Computed values

We ran PBEsol at r2SCAN's lattice on the P_N–Ga_i complex in alpha-GaN (defect charge +1, C1 point symmetry) and found that its mean P–Ga distance (defect P to 5 Ga neighbours) is 2.281 Å.
When interstitial H near the a-HfO2/a-Al2O3 interface (d = 1.1 Å from interface 1 into a-Al2O3, bonding: 1 O (q = +1), 1 Al + 1 Hf (q = -1)) is calculated with r²SCAN (remark: one site in one model; a metastable level in HSE06; the same calculation in HSE06 missed its lab check), the E_t − E_v (0/-1), a-HfO2 is 1.33 eV.
We ran RPBE on ZnS (P63mc, no. 186) (wurtzite, (0001)[1-100] shear, all other stress components relaxed) (remark: the same calculation in r2SCAN missed its lab check) and found that its ideal shear strength τ_max (first peak of true stress vs. strain) is 5.50 GPa.
When the recoil ejection of GeO from the surface of initially clean Ge(100)-p(2×2) (asymmetric dimers) with 0.8 O/nm² added (kick along the outward normal to the group GeO as a whole with ligands that it shared with its neighbours, which has 2 Ge-Ge and 1 O-Ge bonds to the surface and whose Ge lies 0.07 Å below the highest atom, 1.28 nm² cell at 0 K) is calculated with r2SCAN+rVV10 on r2SCAN geometries (remark: the same calculation in r2SCAN missed its lab check on differences between elements' cohesive energies), the ΔE for removal of neutral GeO to infinity (all atoms frozen) is 4.63 eV.
We ran r2SCAN+rVV10 on a top Ni atom (originally bonded to 5 F) carrying 2 hfac (the surface has 2 F fewer) on (110)-oriented NiF2 surface (A = 1.20 nm² per surface cell) (remark: crowded by its periodic images) and found that its q_Bader(Ni) is 1.48 e, its total ligand charge from Bader analysis is -1.41 e, its Ni atom outward displacement is 0.23 Å, its shortest bond length between the Ni atom and the surface is 1.99 Å and its number of surface atoms still bonded to the Ni atom is 4.
When the gas-phase ligand-exchange reaction CoCl2 + AlH(CH3)2 → CoHCl + Al(CH3)2Cl is calculated with ωB97X-D3(BJ), the entropy of reaction at 298 K and 1 bar is 5.2 J/(mol K) and the zero-point vibrational energy contribution to the heat of reaction is -0.7 kJ/mol.
When the surface reaction IrH(CO)4_ads → Ir(CO)4_ads + H_ads on Ir(111) with 5.8 × 10¹⁴ cm⁻² of preadsorbed NH (lateral cell area: 1.03 nm²) is calculated with r2SCAN+rVV10//rev-vdW-DF2 (remark: the same calculation in rev-vdW-DF2 missed its lab check on clean surfaces' barriers; the layer rearranges into a higher form than its reference, and a lower one may exist), the apparent activation energy relative to the gas-phase reactant is -3.24 eV.
When a surface P atom (bonded to H and 3 In; 0.4 Å below the adsorbate-free surface's top heavy atom) beside the adsorbed product of the step H2O → OH* + H* (H2O dissociates at a bond to H) on clean InP(110) (areal coverage of 0.68 per square nanometer) is calculated with r2SCAN ΔSCF on r2SCAN+rVV10 geometries (remark: its lab check passed, but had no case like this; the product may have lower forms), the P 2p3/2 core-level binding energy (CLBE, from the surface's pre-adsorption vacuum level, aligned to one measured peak) is 134.04 eV, the E_B(P 2p3/2) − E_B(substrate P 2p3/2) is 0.72 eV, the initial-state contribution to the P 2p3/2 core-level shift relative to the substrate peak is 0.25 eV and the final-state term of ΔE_B(P 2p3/2) relative to the substrate peak is 0.47 eV.
We ran HISS on V_N defect in the interface region of Si3N4 on GaN(1-100) (0.5 Å from interface 2 on the GaN side, at a site with 3 Ga and 1 Si nearest neighbours) (remark: one site in one model; includes a wider rearrangement of the stack; involves a charge at which the stack's own anions bond to each other; not converged with the cell's size; the same calculation in HSE06 missed its lab check) and found that its trap energy E_T − E_V for the +3/+1 transition, with respect to the GaN valence band is 1.67 eV.
We ran r2SCAN-D4/SMD//B3LYP-D4 on the cleavage of the Al–N bond by H3PO4 in water for the AlCl2(H2O)-NHAl(OH)2(H2O) cluster model of AlN (microsolvated by 3 extra waters, 1 mol/L etchant, metal binds the entering ligand first) (remark: this method missed its lab check; includes the metal's uptake of water; the metal may hold too few waters; forms with a further bridge, which can be much lower, were left out) and found that its Gibbs energy change ΔG for forming the prereaction complex from the separated reactants at 25 °C is -34.4 kJ/mol, its relative Gibbs energy of TS1 (Al-O formation, 25 °C, separated reactants taken as zero) is -12.3 kJ/mol, its Gibbs free energy of the intermediate (bond intact, new non-water ligand on the metal) relative to the separated reactants at 25 °C is -50.4 kJ/mol, its free energy of the second transition state (Al–N bond breaking) relative to the isolated reactants at 25 °C is 1.8 kJ/mol and its free energy of the product complex with respect to the isolated reactants at 25 °C is -120.3 kJ/mol.
We ran rev-vdW-DF2 on a neighbouring pair of Cl_S substitutions in the same S sublayer of a free-standing 2H-MoS2 monolayer (remark: such values missed their lab check) and found that its trap level E_t − E_v (+2/+1) is 0.09 eV, its trap depth E_c − E_t (+2/+1) is 1.64 eV, its defect level ε(+2/+1) with respect to the vacuum level is -6.07 eV, its trap level E_t − E_v (+1/0) is 1.07 eV, its donor ionization energy (+1/0) is 0.66 eV and its defect level ε(+1/0) with respect to the vacuum level is -5.09 eV.
When Ni on Al's site in wurtzite AlN (P63mc) (charge -2, spin 1/2, about Cs symmetry, nucleus: Ni with 4 N at 2.06 to 2.18 Å, part of the defect and with the most spin) is calculated with HSE (remark: transition-metal guests' couplings missed their lab check; much of the isotropic part may be the PAW potential's error; the orbital term is left out, and may be large), the isotropic ⁶¹Ni hyperfine interaction is 56.4 MHz.
When an In atom (bonded to 6 O; 3.00 Å from the defect) at an O vacancy holding two H (charge 0; as two H on metals; the missing O was bonded to 4 In; nearest metals In at 1.9 Å, In at 2.1 Å, In at 2.4 Å, In at 2.6 Å and In at 3.4 Å) in amorphous ternary oxide containing indium and zinc in a mole ratio of 2 to 1 is calculated with LAK on r2SCAN geometries (remark: such values missed their lab check, which had only other elements; a learned potential made the glass), the ¹¹⁵In quadrupole coupling C_Q (eQV_zz/h) is 148 MHz.
We ran r2SCAN ΔSCF on r2SCAN+rVV10 geometries on a Si atom (in H8NSi3; bonded to 3 H and N) of reacted trisilylamine (split into H8NSi3 (on Cu and O) and H (on Cu)) on clean Cu2O(111) (areal coverage of 0.81 per square nanometer) (remark: not checked against measurements; another termination may be more stable; the surface is metastable, as it has a lower form; other products may be lower) and found that its Si 2p3/2 core-level shift (CLS) referenced to Si coordinated by 3 H and N in gas-phase SiH3(NSi2H6) is -0.78 eV, its initial-state component of the Si 2p3/2 core-level binding energy shift, referenced to Si bonded to 3 H and N in isolated gas-phase SiH3(NSi2H6) is 1.22 eV and its ΔBE_final(Si 2p3/2) vs. gas-phase SiH3(NSi2H6), Si with 3 H and N neighbours is -2.00 eV.
When the reaction Si-N + H2S → Si-SH + H-N of one molecule with one Si-N bond in amorphous Si2N2O (at one 1.72 Å bond picked for a low transition state, with the attacked Si bonded to 1 O and 3 N, and the leaving N to 3 Si at angles of 87° and 122° to the bond, in the product) is calculated with r2SCAN+rVV10 (remark: a learned potential made the glass; the attacked bond doesn't fully break), the Bader effective charge of the Si being attacked is 3.04 e, the net atomic charge of the leaving N from Bader analysis is -2.01 e, the partial charge (Bader) on the molecule's S is -0.59 e and the Bader charge on the transferred H atom is 0.44 e.
We ran LAK with a full core hole on r2SCAN geometries on an O atom (neighbours Zn at 2.10 Å (which has 4 O), In at 2.19 Å (5 O), Zn at 2.21 Å (5 O), In at 2.30 Å (6 O); 2.35 Å from the defect) at an O vacancy (charge +2; the missing O was bonded to 2 In and 2 Zn; nearest metals Zn at 2.1 Å, In at 2.3 Å, Zn at 2.5 Å, In at 3.0 Å and In at 3.6 Å) in amorphous ternary oxide containing indium and zinc in a mole ratio of 1 to 1 (remark: such values missed their lab check; a learned potential made the glass; includes a lasting rearrangement of the glass) and found that its oxygen K-edge absorption threshold shift ΔE relative to the same atom in the absence of the defect is -0.23 eV and its shift in the center of gravity of the O K-edge absorption relative to the same atom without the defect is -0.44 eV.